First-principles data

[PBE+U] MnNi7O12 (Im-3, cubic): average volume per atom = 10 A^3/atom
[SevenNet-l3i5 (machine-learned potential)] Sc6GaN7 (Immm, orthorhombic) (remark: without LO-TO splitting): ω_max(Γ) = 632 cm^-1
[PET-OMat-S (machine-learned potential)] delta-TiCu, +3.6% uniaxial deformation along [100] (remark: without LO-TO splitting): ω_max(Γ) = 215 cm^-1
[GGA-PBEsol] Hf2Zr2AuCu (C2/m, monoclinic): average volume per atom = 19 A^3/atom
[HSE06] PbO (lead(II) oxide), 2D sheet: IP = 5.3 eV
[r²SCAN] Co2Ni3Si10 (Immm, orthorhombic), +3% uniaxial deformation along [100]: longest center-to-vertex distance in the Co coordination polyhedron = 2.326 angstrom, mean ε_trans = -0.776 %
[MACE-MPA-0 (machine-learned potential)] B2 NiZn, -3.6% [001] uniaxial strain, lateral dimensions fixed: lowest optical-branch frequency at the BZ center (negative for an imaginary mode) = 229.7 cm^-1
[PW91] ScInNb2S4Se4, 2D sheet: density of states within about 0.2 eV of the Fermi energy = 0.186 states/eV per atom